[transition-state theory on r²SCAN+rVV10] a single Co adatom on one layer of pseudomorphic Pt on Ru(0001) (remark: not checked against measurements; the added element's arrangement is assumed): rate constant k_hop(25 °C) per path, easiest direction = 7e+10 s⁻¹
[transition-state theory on RPBE with r²SCAN+rVV10's prefactor] a single Cu adatom on Cu(100) with Ag in a quarter of its top layer (remark: not checked against measurements; the added element's arrangement is assumed): rate constant k_hop(25 °C) per path, easiest direction = 5800 s⁻¹, rate constant k_hop(100 °C) per path, easiest direction = 360000 s⁻¹, rate constant k_hop(250 °C) per path, easiest direction = 4.1e+07 s⁻¹, rate constant k_hop(400 °C) per path, easiest direction = 5.6e+08 s⁻¹